DFT results

Crystal	Symmetry	Case	Theory	Remark	Result
tetragonal ZnMgSe2	P-4m2, No. 115	substitutional yttrium impurity at the magnesium site, alloy with ordered site occupancies, growth conditions best suited to forming the defect, μ_Y − μ_Y(elemental) = -3 eV, μ_Mg − μ_Mg(elemental) = -1.29 eV	r2SCAN+rVV10 with HSE06 band edges	not checked against measurements	E_f(q = +1, EF = E_VBM) -0.68 eV; E_f(q = -1, EF = E_VBM) 5.41 eV; E_form (EF at midgap) 0.80 eV
rhombohedral barium titanium oxide	-	palladium interstitial defect, growth conditions chosen to minimise the dopant's formation energy, Pd chemical potential 0 eV referenced to the element	r2SCAN with HSE06 band edges	a lower state may be missing; not checked against measurements	E_f(q = +4, EF = E_VBM) -1.49 eV; E_f(q = +3, EF = E_VBM) -0.98 eV; E_f(q = +2, EF = E_VBM) -0.39 eV; E_f(q = +1, EF = E_VBM) 2.63 eV; E_f(q = 0, EF = E_VBM) 5.71 eV; E_form (EF at midgap) 3.57 eV